Simulation summary

The (110) surface of Ti8N9 (I4/mmm) was studied in r²SCAN, where its workfunction equals 3.38 eV. Within r²SCAN, the (001) surface of Ir6Pt2B8IBr2 (P-1, no. 2) is found to have a workfunction of 5.58 eV. Within r²SCAN+rVV10, the (310) surface of Y5Ag2Sb (I4/mcm, no. 140) is found to have a workfunction of 3.31 eV. Within r²SCAN, the (21-30) surface of Ir3Ga (P63/mmc) is found to have a workfunction of 4.97 eV. Within r²SCAN, the (121) surface of NbMnCo (Imma, no. 74) is found to have a workfunction of 4.25 eV. The (310) surface of In4PbBi3 (I4/mcm, no. 140) was studied in r²SCAN+rVV10, where its workfunction equals 4.20 eV. The (0001) surface of Au2TlAl3 (R-3m) was studied in r²SCAN, where its workfunction equals 3.85 eV. The (01-12) surface of Hf9N8Te8 (R-3m, no. 166) was studied in r²SCAN, where its workfunction equals 5.03 eV. Within r²SCAN, the (10-11) surface of La12RuIr6 (R-3, no. 148) is found to have a workfunction of 2.61 eV. The (113) surface of CaCoGa5 (P4/mmm, no. 123) (non-spin-polarized) was studied in r²SCAN, where its workfunction equals 3.72 eV. The (114) surface of Cu2NiSi (I-4m2) (no spin) was studied in r²SCAN, where its workfunction equals 4.84 eV. Within r²SCAN, the (110) surface of Mg2Co5SiB2 (P4/mbm, no. 127) (non-spin-polarized) is found to have a workfunction of 4.43 eV. As measured, Ti5Si3 (P63/mcm) has a work function of 3.71 eV. Within GGA-PBEsol, the (11-22) surface of hexagonal Ti5Si3 is found to have a workfunction of 3.95 eV. The (11-2) surface of Sr4HfIr2TaO12 (P-1, no. 2) was studied in r²SCAN, where its workfunction equals 4.72 eV. The (10-14) surface of BaSn2Bi (R-3m, no. 166) was studied in r²SCAN+rVV10, where its workfunction equals 3.85 eV. The (201) surface of CuAu-type NbIr was studied in GGA-PBEsol, where its workfunction equals 4.46 eV. Within rev-vdW-DF2, the (001) surface of TiNb4Mo3Te (P4/nmm) is found to have a workfunction of 4.06 eV. Within r²SCAN, the (211) surface of Nb5Ge3 (I4/mcm, no. 140) is found to have a workfunction of 4.26 eV. The (10-1) surface of Ni5Si4 (P21/m, no. 11) (non-spin-polarized) was studied in r²SCAN, where its workfunction equals 4.72 eV. Within r²SCAN, the (001) surface of Pt4CuAl (P2/m, no. 10) is found to have a workfunction of 5.09 eV. Within LDA, the (001) surface of Cu2Te (C2/m, no. 12) is found to have a workfunction of 4.41 eV. Within r²SCAN+rVV10, the (001) surface of NiPdBe (P4/nmm) is found to have a workfunction of 4.68 eV. The (121) surface of Nb3Rh2B4 (Immm, no. 71) was studied in r²SCAN, where its workfunction equals 4.58 eV. The (110) surface of Cr3O5 (Cmcm, no. 63) was studied in r²SCAN+rVV10, where its workfunction equals 4.86 eV. Within r²SCAN, the (001) surface of SmTc2Si2 (I4/mmm, no. 139) (alternate slab termination) is found to have a workfunction of 2.54 eV. Within r²SCAN, the (11-22) surface of Hf2TiW3 (P63/mmc) is found to have a workfunction of 3.85 eV. The (130) surface of Au3Al8 (Cmmm, no. 65) was studied in r²SCAN, where its workfunction equals 4.19 eV. The (001) surface of Pa5N7Te3 (P4/nmm, no. 129) was studied in r²SCAN, where its workfunction equals 6.02 eV. The (023) surface of Hf2ZrAlN (Cmcm, no. 63) was studied in r²SCAN, where its workfunction equals 3.92 eV. Within r²SCAN, the (511) surface of RhPdAuIn2 (Cmmm) is found to have a workfunction of 4.68 eV. Within r²SCAN, the (041) surface of LuNiIn2 (Cmcm, no. 63) (non-spin-polarized) is found to have a workfunction of 3.90 eV. The (01-18) surface of Ge3Te4 (R-3m) was studied in r²SCAN+rVV10, where its workfunction equals 4.61 eV.